Computed values

With HSE06 hybrid DFT, we obtain for V_O with 2 added H near the a-HfO2/a-InGaZn4O7 interface (in the amorphous InGaZn4O7, 0.6 Å away from interface 1) (remark: one site in one model; one charge is only metastable; the glass itself may hold the carrier; this method missed its lab check) a thermodynamic charge-state transition energy (+2/0) measured from the valence band top of amorphous InGaZn4O7 of 3.29 eV.
With HISS, we obtain for interstitial O near the interface of amorphous Al2O3 on amorphous InGaZn4O7 (5.4 Å into the amorphous Al2O3 from interface 2, bonded to 1 O at charge +2, bonded to 4 Al at charge -2) (remark: one site in one model; a metastable level in HSE06; not converged with the cell's size; its depth differs with its charge; the same calculation in HSE06 missed its lab check) a thermodynamic charge-state transition energy (-1/-2) measured from the valence band top of amorphous InGaZn4O7 of 1.49 eV.